| Compound | Symmetry | Case | Method | Shortest Hf–S separation, defect charge +2 [angstrom] | Magnitude of the Hf displacement from its lattice site for defect charge +2 [angstrom] | Shortest Hf–S separation, defect charge +1 [angstrom] | Magnitude of the Hf displacement from its lattice site for defect charge +1 [angstrom] | Shortest Hf–S separation, defect charge 0 [angstrom] | Magnitude of the Hf displacement from its lattice site for defect charge 0 [angstrom] |
|---|---|---|---|---|---|---|---|---|---|
| triclinic ordered GeSe₀.₂₅S₀.₇₅ | P1̄ | point defect Hf_Ge, ordered compound, not a random alloy, Wyckoff site 2i, 3 × S at d_avg = 2.44 Å | DD-RSH-CAM | 2.53 | 0.40 | 2.55 | 0.40 | 2.49 | 0.43 |